Computed values

monoclinic Au$_5$Ag$_5$Mg$_2$ [#12] | r²SCAN | reflectance (450 nm): 56 % | reflectance (550 nm): 83 % | reflectance (633 nm): 87 % | reflectance (650 nm): 88 %
SrHBr3 [Pna21] | r²SCAN + SOC | valence spin splitting: 7 meV | valence spin splitting coefficient α: 0.11 eV Å | conduction spin splitting: 0.00 meV